First-principles data

Q: What does r2SCAN on HSE06 geometries give for rhenium replacing hafnium (Re_Hf) in m-HfO₂ (charge +2, spin 1/2, about C1 symmetry, nucleus: Hf with 7 O at 2.03 to 2.24 Å, 3.43 Å from the atom with the most spin) (remark: hardly checked against measurements for such a metal; the isotropic part lacks core polarization)?
A: The isotropic component of the ¹⁷⁷Hf hyperfine tensor is 25.0 MHz and the ¹⁷⁷Hf dipolar HFC A_dip (A∥ = A_iso + 2A_dip) is 1.60 MHz.